Calculated properties

compound  space group  method  remark  heat of formation [eV/atom]
Co21Pd6Au  P4/mmm  DFT-PBE  -  0.08
AgRu  P$\bar{6}$m2, hexagonal  RPBE  -  0.59
WFeB8  C2/m  PET-OMat-S (machine-learned potential)  -  -0.09
ReSSe  P$\bar{6}$m2, hexagonal  SevenNet-l3i5 (machine-learned potential)  doubtful: it includes the strain energy of another functional's geometry  -0.16
NiTiSb  F$\bar{4}$3m, cubic  AM05  -  -0.45
Au$_{5}$Pd$_{3}$  I4/mmm, tetragonal  PET-OMat-S (machine-learned potential)  -  -0.10
Ga5P4As  Cm  WC  doubtful: it includes the strain energy of another functional's geometry  -0.37
ZnCdSc4O8  F-43m  DFT (LDA)  doubtful: it includes the strain energy of another functional's geometry  -3.31
ordered MoS$_{0.5}$SeTe$_{0.5}$  Cm, monoclinic  PBE+D3(BJ)  -  -0.63
GeSnO4  P21/c  DFT-PBE  -  -1.60
HfTi2VO8  Cm  DFT-PBE  doubtful: it includes the strain energy of another functional's geometry  -2.98
Hg$_{3}$Cd$_{3}$S$_{5}$Te  P3m1, trigonal  DFT-PBEsol  -  -0.33